Crystal & Space group & Case & Theory & Longest Pd–X distance (X = first-shell neighbor) [Å] & ε$_⊥$ (normal to the (001) plane) [%] \\
\hline
PdNiGe$_2$ & No. 31 & +1.5% isotropic strain within the (001) plane & DFT (r2SCAN) & 2.949 & -1.683 \\